an α-In2Se3-type monolayer of GaInTe3 (Te-Ga-Te-In-Te from the bottom), relaxed from a polar start, fourfold metal below and sixfold above by r2SCAN+rVV10 (remark: not checked against measurements) → shortest Ga-Te distance (Ga with 4 neighbors) 2.54 Å, longest Ga-Te distance (Ga with 4 neighbors) 2.71 Å, shortest In-Te distance (In with 6 neighbors) 2.87 Å, longest In-Te distance (In with 6 neighbors) 3.05 Å